Compound; Symmetry; Theory; Result
Au4 Ba1 Ca2 La1; R-3m; r²SCAN; states at the Fermi level 0.56 per eV per atom
Ag1 Ga2 Rh1 Sc4; R-3m; r²SCAN; "permittivity at 633 nm (ε1) 2.3; permittivity at 633 nm (ε2) 12"